Calculated properties

At the LC-ωPBE-D3(BJ)/SMD//B3LYP-D4 level, H2O2 + SiH2(SiH3)2 → H2O + SiH2(SiH3)(OSiH3) (in water) (undissociated solutes at 1 mol L⁻¹ in pure water, no explicit solvent molecules) (remark: checked against only a few measurements) shows a Gibbs free energy of reaction at 25 °C of -479.0 kJ/mol.

According to ωB97M-V/C-PCM//B3LYP-D4, Si(CH3)(NH2)2(NHSiH3) + H2O → Si(OH)(CH3)(NH2)2 + SiH3(NH2) (in water) (undissociated solutes at 1 mol L⁻¹ in pure water, no explicit solvent molecules) (remark: checked against only a few measurements) has a Gibbs free energy of reaction at 25 °C of -45.2 kJ/mol.